DFT results

compound	symmetry	method	result
orthorhombic MgCaSrAs2	Cmc2_1	r2SCAN+rVV10	first moment of the normalized strontium partial phonon density of states 103 cm⁻¹; first moment of the normalized calcium partial phonon density of states 181 cm⁻¹; first moment of the normalized magnesium partial phonon density of states 247 cm⁻¹; first moment of the normalized arsenic partial phonon density of states 139 cm⁻¹
ferroelectric tin hypothiodiphosphate	-	r2SCAN+rVV10	first moment of the normalized tin partial phonon density of states 75 cm⁻¹; first moment of the normalized phosphorus partial phonon density of states 406 cm⁻¹; first moment of the normalized sulfur partial phonon density of states 232 cm⁻¹
tetragonal AgBaSF	P4/nmm	DFT-r2SCAN	first moment of the normalized silver partial phonon density of states 67 cm⁻¹; first moment of the normalized barium partial phonon density of states 100 cm⁻¹; first moment of the normalized sulfur partial phonon density of states 189 cm⁻¹; first moment of the normalized fluorine partial phonon density of states 232 cm⁻¹
tetragonal GaAg2BO4	I-4	DFT-r2SCAN	first moment of the normalized silver partial phonon density of states 85 cm⁻¹; first moment of the normalized gallium partial phonon density of states 244 cm⁻¹; first moment of the normalized boron partial phonon density of states 762 cm⁻¹; first moment of the normalized oxygen partial phonon density of states 484 cm⁻¹
Ba2SnTe2S2	P21/m	r2SCAN+rVV10	first moment of the normalized barium partial phonon density of states 77 cm⁻¹; first moment of the normalized tin partial phonon density of states 144 cm⁻¹; first moment of the normalized tellurium partial phonon density of states 80 cm⁻¹; first moment of the normalized sulfur partial phonon density of states 217 cm⁻¹
CaMnSi2O6	C2/c	r2SCAN+U	first moment of the normalized calcium partial phonon density of states 205 cm⁻¹; first moment of the normalized manganese partial phonon density of states 201 cm⁻¹; first moment of the normalized silicon partial phonon density of states 581 cm⁻¹; first moment of the normalized oxygen partial phonon density of states 495 cm⁻¹
TiP-type HfAs	P6_3/mmc	DFT-r2SCAN	first moment of the normalized hafnium partial phonon density of states 113 cm⁻¹; first moment of the normalized arsenic partial phonon density of states 202 cm⁻¹
hexagonal PbCs6S4	P6_3mc	r2SCAN+rVV10	first moment of the normalized cesium partial phonon density of states 55 cm⁻¹; first moment of the normalized lead partial phonon density of states 72 cm⁻¹; first moment of the normalized sulfur partial phonon density of states 142 cm⁻¹
double perovskite FeCa2SbO6	-	r2SCAN+U	first moment of the normalized calcium partial phonon density of states 215 cm⁻¹; first moment of the normalized iron partial phonon density of states 245 cm⁻¹; first moment of the normalized antimony partial phonon density of states 247 cm⁻¹; first moment of the normalized oxygen partial phonon density of states 421 cm⁻¹
ZnSeO3	Pbca	DFT-r2SCAN	first moment of the normalized zinc partial phonon density of states 171 cm⁻¹; first moment of the normalized selenium partial phonon density of states 260 cm⁻¹; first moment of the normalized oxygen partial phonon density of states 440 cm⁻¹
monoclinic Sr6Sb2AsP	P2_1/c	r2SCAN+rVV10	first moment of the normalized strontium partial phonon density of states 102 cm⁻¹; first moment of the normalized antimony partial phonon density of states 82 cm⁻¹; first moment of the normalized arsenic partial phonon density of states 139 cm⁻¹; first moment of the normalized phosphorus partial phonon density of states 224 cm⁻¹
AgAsO4	C2/c	DFT-r2SCAN	first moment of the normalized silver partial phonon density of states 196 cm⁻¹; first moment of the normalized arsenic partial phonon density of states 308 cm⁻¹; first moment of the normalized oxygen partial phonon density of states 466 cm⁻¹